First-principles data

[HSE06] Ag2Ni3Ba (P6/mmm) (remark: doubtful: a missing or small moment may come from starting with too little spin, or none): elastic constant C33 = 172.2 GPa, elastic constant C44 = 37.22 GPa
[GGA-PBEsol] AgLuSSe (R-3m): elastic constant C33 = 103.0 GPa, elastic constant C44 = 33.24 GPa, Poisson's ratio (Hill average) = 0.383, longitudinal speed of sound in a polycrystal = 3.611 km/s, transverse speed of sound in a polycrystal = 1.572 km/s, elastic Debye temperature = 189.8 K
[HSE06] IrBaGe (P4/nmm): elastic constant C33 = 23.32 GPa, elastic constant C44 = 5.73 GPa, Poisson's ratio (Hill average) = 0.234, longitudinal speed of sound in a polycrystal = 2.730 km/s, transverse speed of sound in a polycrystal = 1.608 km/s, elastic Debye temperature = 172.1 K
[LDA] Na2K2SeTe (P4mm): elastic constant C33 = 38.77 GPa, elastic constant C44 = 11.28 GPa, Poisson's ratio (Hill average) = 0.276, longitudinal speed of sound in a polycrystal = 3.592 km/s, transverse speed of sound in a polycrystal = 1.998 km/s, elastic Debye temperature = 214.6 K
[GGA-PBEsol] PtCaP (P63/mmc): elastic constant C33 = 107.7 GPa, elastic constant C44 = 34.46 GPa, Drude plasma energy (mean over directions) = 5.405 eV, Drude plasma energy (in the basal plane) = 6.473 eV, Drude plasma energy (along c) = 1.958 eV, resistivity times mean free path, ρλ (mean over directions) = 13.12 10⁻¹⁶ Ω m²
[GGA-PBEsol] NaSr2AgCl6 (R3): elastic constant C33 = 31.44 GPa, elastic constant C44 = 8.90 GPa, Poisson's ratio (Hill average) = 0.381, longitudinal speed of sound in a polycrystal = 3.452 km/s, transverse speed of sound in a polycrystal = 1.515 km/s, elastic Debye temperature = 168.9 K
[GGA-PBEsol] CuV2Si (P4/mmm): elastic constant C33 = 327.8 GPa, elastic constant C44 = 140.3 GPa, Drude plasma energy (mean over directions) = 4.808 eV, Drude plasma energy (in the basal plane) = 5.063 eV, Drude plasma energy (along c) = 4.252 eV, resistivity times mean free path, ρλ (mean over directions) = 10.04 10⁻¹⁶ Ω m²
[GGA-PBEsol] K2RbFrOBr2 (I4mm): elastic constant C33 = 23.60 GPa, elastic constant C44 = 2.68 GPa, Poisson's ratio (Hill average) = 0.306, longitudinal speed of sound in a polycrystal = 2.446 km/s, transverse speed of sound in a polycrystal = 1.294 km/s, elastic Debye temperature = 132.5 K
[GGA-PBEsol] CaAl2B2O7 (R32): elastic constant C33 = 168.2 GPa, elastic constant C44 = 15.44 GPa, Poisson's ratio (Hill average) = 0.350, longitudinal speed of sound in a polycrystal = 7.882 km/s, transverse speed of sound in a polycrystal = 3.787 km/s, elastic Debye temperature = 537.2 K
[vdW-DF2] ScCaAgF6 (P3): elastic constant C33 = 139.5 GPa, elastic constant C44 = 40.99 GPa, Poisson's ratio (Hill average) = 0.330, longitudinal speed of sound in a polycrystal = 5.565 km/s, transverse speed of sound in a polycrystal = 2.803 km/s, elastic Debye temperature = 400.9 K
[GGA-PBEsol] ZnRuZr (P-62m): elastic constant C33 = 193.3 GPa, elastic constant C44 = 58.91 GPa, Poisson's ratio (Hill average) = 0.361, longitudinal speed of sound in a polycrystal = 5.102 km/s, transverse speed of sound in a polycrystal = 2.381 km/s, elastic Debye temperature = 315.4 K
[GGA-PBEsol] InSrB2O6 (R-3): elastic constant C33 = 103.0 GPa, elastic constant C44 = 36.95 GPa, Poisson's ratio (Hill average) = 0.338, longitudinal speed of sound in a polycrystal = 5.828 km/s, transverse speed of sound in a polycrystal = 2.885 km/s, elastic Debye temperature = 416.4 K
[GGA-PBEsol] Al2In2AsP3 (P-4m2): elastic constant C33 = 104.3 GPa, elastic constant C44 = 48.32 GPa, Poisson's ratio (Hill average) = 0.283, Vickers hardness (empirical estimate) = 5.578 GPa, longitudinal speed of sound in a polycrystal = 5.527 km/s, transverse speed of sound in a polycrystal = 3.040 km/s
[GGA-PBEsol] VTa2B2 (P4/mbm): elastic constant C33 = 513.8 GPa, elastic constant C44 = 237.8 GPa, Poisson's ratio (Hill average) = 0.201, longitudinal speed of sound in a polycrystal = 6.668 km/s, transverse speed of sound in a polycrystal = 4.079 km/s, elastic Debye temperature = 594.7 K
[GGA-PBEsol] Ti2N2S (P-3m1): elastic constant C33 = 290.8 GPa, elastic constant C44 = 105.8 GPa, Poisson's ratio (Hill average) = 0.297, longitudinal speed of sound in a polycrystal = 8.235 km/s, transverse speed of sound in a polycrystal = 4.428 km/s, elastic Debye temperature = 645.6 K
[GGA-PBEsol] GaZrSc (P4/nmm): elastic constant C33 = 133.8 GPa, elastic constant C44 = 63.72 GPa, Drude plasma energy (mean over directions) = 2.991 eV, Drude plasma energy (in the basal plane) = 3.418 eV, Drude plasma energy (along c) = 1.863 eV, resistivity times mean free path, ρλ (mean over directions) = 19.10 10⁻¹⁶ Ω m²
[rVV10] Sn2HfS2Se4 (P3m1): elastic constant C33 = 35.49 GPa, elastic constant C44 = 8.66 GPa, Poisson's ratio (Hill average) = 0.266
[HSE06] AlLa2SrN (P4/mmm): elastic constant C33 = 107.5 GPa, elastic constant C44 = 41.88 GPa, Poisson's ratio (Hill average) = 0.217, longitudinal speed of sound in a polycrystal = 4.868 km/s, transverse speed of sound in a polycrystal = 2.927 km/s, elastic Debye temperature = 320.9 K
[HSE06] RuYGe3 (I4mm): elastic constant C33 = 180.6 GPa, elastic constant C44 = 43.54 GPa, Poisson's ratio (Hill average) = 0.321, longitudinal speed of sound in a polycrystal = 4.947 km/s, transverse speed of sound in a polycrystal = 2.540 km/s, elastic Debye temperature = 318.8 K
[GGA-PBEsol] ordered MoAs0.4P0.6 (P-6m2): elastic constant C33 = 465.2 GPa, elastic constant C44 = 174.9 GPa, Poisson's ratio (Hill average) = 0.254, longitudinal speed of sound in a polycrystal = 7.001 km/s, transverse speed of sound in a polycrystal = 4.021 km/s, elastic Debye temperature = 541.9 K
[GGA-PBEsol] Sr2SF2 (P-3m1): elastic constant C33 = 109.8 GPa, elastic constant C44 = 39.43 GPa, Poisson's ratio (Hill average) = 0.270, longitudinal speed of sound in a polycrystal = 5.156 km/s, transverse speed of sound in a polycrystal = 2.895 km/s, elastic Debye temperature = 352.1 K
[GGA-PBEsol] Al2AgPt2Ru (P-4m2): elastic constant C33 = 188.0 GPa, elastic constant C44 = 35.77 GPa, Drude plasma energy (mean over directions) = 3.063 eV, Drude plasma energy (in the basal plane) = 3.450 eV, Drude plasma energy (along c) = 2.084 eV, resistivity times mean free path, ρλ (mean over directions) = 18.42 10⁻¹⁶ Ω m²
[GGA-PBEsol] Al2ZnPtBa (I4mm): elastic constant C33 = 94.83 GPa, elastic constant C44 = 39.56 GPa, Drude plasma energy (mean over directions) = 4.881 eV, Drude plasma energy (in the basal plane) = 5.306 eV, Drude plasma energy (along c) = 3.897 eV, resistivity times mean free path, ρλ (mean over directions) = 11.48 10⁻¹⁶ Ω m²
[GGA-PBEsol] Ga2MgS4 (P-42m): elastic constant C33 = 61.48 GPa, elastic constant C44 = 25.81 GPa, Poisson's ratio (Hill average) = 0.293, longitudinal speed of sound in a polycrystal = 4.946 km/s, transverse speed of sound in a polycrystal = 2.679 km/s, elastic Debye temperature = 319.9 K